Crystal	Symmetry	Case	Theory	Result
BaSrSbCl	R3m	-	PET-MAD-S 1.6 (machine-learned potential)	volume 37.8 Å³ per atom
Mo4As3P	Pm	-	MACE-MPA-0 (machine-learned potential)	bulk modulus 204 GPa
MnGaAl	Amm2	-	r2SCAN	net moment 0.65 μB per atom
Y3Sc3RhPb2	P-62m	-	PBEsol	calculated band gap 0.00 eV
Fe2Ni7	P-31m	(0001) surface, 12.0 Å film	r²SCAN+rVV10	work function 4.97 eV
NaAg3ZrSe4	P-43m	Sr substituting for Na, 1 in 4	PBEsol	substitution energy -0.40 eV
ScTiRh	P4/nmm	Fe substituting for Rh, 1 in 8	HISS	density of states within about 0.4 eV of the Fermi level 0.418 states/eV per atom
ScSbSe	-	(110) film, about 11 Å thick (on the ordered crystal's own axes), with In for the outermost Sc	HSE06	calculated band gap 0.00 eV
SrLaCuSe3	P-1	neutral V_Cu defect, cell size N_atoms = 36	r2SCAN	mean outward shift of the defect site's first shell of neighbours 0.035 Å; largest shift of a host atom 0.195 Å
BaAg2InSe4	I-42m	neutral Se vacancy, 32-atom cell	r2SCAN	mean outward shift of the defect site's first shell of neighbours 0.585 Å; largest shift of a host atom 0.976 Å
Rb2SrCdAs2	P-4m2	neutral V_Rb defect, cell size N_atoms = 24	r2SCAN	net spin moment of the cell 1 μB; largest spin moment on one atom 0.188 μB
WPd4	R-3m	neutral C_i defect, supercell size: 35 atoms, reference: pure elements	PET-OMAD-S (machine-learned potential)	defect formation energy 1.12 eV
BaHfS3	Cmcm	-	PBEsol	lattice constant a 4.971 Å; lattice constant b 13.95 Å; lattice constant c 7.331 Å; density 5.384 g/cm³; mean distance to the nearest neighbour 2.625 Å; shortest distance between two atoms 2.491 Å
SrAu2Al2	P4/nmm	(100) surface, 8.9 Å film	HSE06	density of states within about 0.2 eV of the Fermi level 0.367 states/eV per atom
CrB-type YGe	-	(1 1 0) surface, 7.9 Å slab	r2SCAN	mean distance to the nearest neighbour 2.790 Å; distance between the film's outermost nuclei 6.404 Å; shortest distance between two atoms 2.673 Å
FeAgPd5Cu2	Fmm2	-	PBEsol+DMFT	largest lasting moment of a d shell in the paramagnet 2.943 μB; largest instantaneous moment of a d shell 3.048 μB